1. free-standing (111) slab of monoclinic (P21/c) HfO2 with 6 cation layers, clean, 1 Al-for-Hf substitution and 1 H interstitial per surface cell of 49 Å², dopants in the second cation layer: LDA on r2SCAN+rVV10 geometries (remark: the same calculation in r2SCAN+rVV10 missed its lab check) solute segregation energy E_segr from the film's mid-thickness (negative for favourable segregation) -0.255 eV per Al